[r2SCAN+rVV10] yttrium rhodium silicide (YRh₄Si₂) in P4₂/mnm: density ρ = 8.66 g/cc, ΔE vs. competing phases = 72 meV atom⁻¹, cohesive energy = 6.26 eV/atom, D(EF) = 0.45 per eV per atom
[r2SCAN+rVV10] potassium copper hydride (KCuH₂) in I4/mcm: calculated band gap Eg = 0.6 eV
[r²SCAN] La-Ni-Zn compound La₂Ni₂Zn in Immm: ΔHf = -0.3 eV/atom
[HSE06+D3] (HF)₃(NF₃) in P1: calculated lowest direct bandgap = 8.84 eV, density ρ = 1.53 g/cc